DFT results

According to r2SCAN, FrGaSSe in P-1 has a hole mass (harmonic mean over directions) of 1.793 m_e. According to HSE06, Cd incorporated on the Ga sublattice (site 1 of 3) in ordered Ga0.5Al0.5As in P3m1, trigonal (1-in-12 replacement) has a calculated gap between filled and empty levels of 0.000 eV.